Calculated properties

rVV10 gives monoclinic ZrPtSSe3 in Pm a lowest Γ-point phonon frequency excluding acoustic modes (imaginary reported as negative) of 74.93 cm-1. r²SCAN predicts that tetragonal diiron carbide in I4/mcm (in the Fe2B lattice) has a lowest Γ-point phonon frequency excluding acoustic modes (imaginary reported as negative) of -420.0 cm-1. PET-MAD-S 1.6 (machine-learned potential) gives tetragonal LaTaAs in P4/nmm a lowest Γ-point phonon frequency excluding acoustic modes (imaginary reported as negative) of 81.75 cm-1. GGA-PBEsol gives tetragonal EuZn2GaSi in I4mm a lowest Γ-point phonon frequency excluding acoustic modes (imaginary reported as negative) of 77.93 cm-1. HSE predicts that monoclinic MgZn3Se4 in Pm has a lowest Γ-point phonon frequency excluding acoustic modes (imaginary reported as negative) of 53.36 cm-1. GGA-PBEsol gives monoclinic FrBrCl in C2/m a lowest Γ-point phonon frequency excluding acoustic modes (imaginary reported as negative) of 17.35 cm-1, a relative permittivity εr (electronic contribution, averaged over directions) of 3.377 and a direction-averaged n(0) of 1.838. GGA-PBEsol gives trigonal Sc2O2Te in P-3m1 a lowest Γ-point phonon frequency excluding acoustic modes (imaginary reported as negative) of 120.4 cm-1. r²SCAN predicts that monoclinic Al5P3As2 in C2 (in the Ga5P3As2 lattice) has a lowest Γ-point phonon frequency excluding acoustic modes (imaginary reported as negative) of 135.3 cm-1, a relative permittivity εr (electronic contribution, averaged over directions) of 7.664 and a direction-averaged n(0) of 2.768.